Computed values

crystal, space group, functional, remark, result, lab value
orthorhombic CaSnO₃, -, GW (G₀W₀@r²SCAN), -, computed band gap 4.8 eV, band gap = 4.4 eV (orthorhombic perovskite)
triclinic SnSO₄, P1̄, r²SCAN+rVV10, -, nearest neighbours (S–O) 1.46 Å; nearest neighbours (Sn–O) 2.18 Å, -
triclinic C₁₉H₁₅FO₂, P1̄, r²SCAN+rVV10 shifted to the HSE06 gap, -, refractive index at long wavelengths 1.81; electronic permittivity 3.29; refractive index at 589 nm 1.88; birefringence at long wavelengths 0.270; birefringence at 589 nm 0.311; Abbe number 15, -
monoclinic MnGe, C2/m, DFT (r2SCAN), -, elastic constant (C46) -2.1 GPa, -
orthorhombic Y₂Al₂Sn, Cmmm, DFT (r2SCAN), -, energy of formation -0.6 eV per atom, -
Pd19Ge12, C2, DFT (r2SCAN), -, states at the Fermi level 0.32 per eV per atom, -
tetragonal Ag₂ZnIn, P4mm, DFT (r2SCAN), -, permittivity at 633 nm (ε1) -17; permittivity at 633 nm (ε2) 17, -
triclinic TlPdI₂Br₆, P1, r²SCAN+rVV10, -, nearest neighbours (Pd–Br) 2.46 Å; nearest neighbours (I–Br) 2.69 Å; nearest neighbours (Tl–Br) 3.11 Å, -
Cs2Pu3Br8, C2/m, r²SCAN+rVV10, -, nearest neighbours (Pu–Br) 2.94 Å; nearest neighbours (Cs–Br) 3.45 Å, -
cubic MgPdAuGa, F4̄3m, DFT (r2SCAN), -, "electrons per atom (filled shells, Ga 4p) 2.8; band centre from the Fermi level (filled shells, Ga 4p) -3.72 eV", -
trigonal Ti₄CAs₂N, P3̄m1, DFT (r2SCAN), -, mean Bader charge (Ti) 1.59 e; mean Bader charge (C) -2.02 e; mean Bader charge (As) -1.22 e; mean Bader charge (N) -1.89 e, -
orthorhombic AgIn₃Sn₂, Cmmm, DFT (r2SCAN), -, mean Bader basin volume (Ag) 21.5 Å³; mean Bader basin volume (In) 25.7 Å³; mean Bader basin volume (Sn) 26.7 Å³, -
cubic V₆CoAl, Pm3̄, DFT (r2SCAN), -, volume 13 Å³ per atom, -
hexagonal ScGaO₃, P6₃cm, r²SCAN + SOC, -, valence spin splitting 0.00 meV; conduction spin splitting 0.00 meV, -
monoclinic Ca₂Pt₂Al₃, C2/m, DFT (r2SCAN), -, elastic constant (C46) 2.9 GPa, -
orthorhombic LaSe₂, Pma2, r²SCAN+rVV10, -, volume 26 Å³ per atom, -
tetragonal Sc₄Co₃Zn, P4/mmm, DFT (r2SCAN), -, net moment 0.0 μB per atom, -
monoclinic Ba₄SbAsCl₂, P2/m, r²SCAN+rVV10, -, quadrupole coupling size (As) 29.2 MHz; highest NQR line (As) 14.7 MHz, -
tetragonal Pd₂AgAu₉, P4/mmm, DFT (r2SCAN), "metallic, and in good metals electrons carry most of the heat", bulk over shear modulus 6.50; longitudinal sound speed 3.29 km/s; transverse sound speed 1.17 km/s; mean sound speed 1.33 km/s; Debye temperature 154 K; minimum lattice thermal conductivity 0.47 W/(m K), -
orthorhombic VFe₂Pt₆, Fmmm, DFT (r2SCAN), -, nearest neighbours (Fe–Pt) 2.63 Å; nearest neighbours (V–Pt) 2.65 Å, -
tetragonal Ru₂PtGa₄, I4/mmm, DFT (r2SCAN), -, colour CIELAB (L*) 75; colour CIELAB (a*) 3; colour CIELAB (b*) 2; colour CIELAB (C*) 4, -
triclinic C₁₄H₁₂IN₃O₆, P1̄, r²SCAN+rVV10, -, nearest neighbours (C–C) 1.38 Å; nearest neighbours (C–I) 2.10 Å, -
monoclinic Ni₂Cu₈Au, C2/m, DFT (r2SCAN), -, mean Bader basin volume (Ni) 11.4 Å³; mean Bader basin volume (Cu) 11.2 Å³; mean Bader basin volume (Au) 17.6 Å³, -
monoclinic GdAgSeS, P2₁, DFT (r2SCAN), -, mean electron mass 0.45 electron masses, -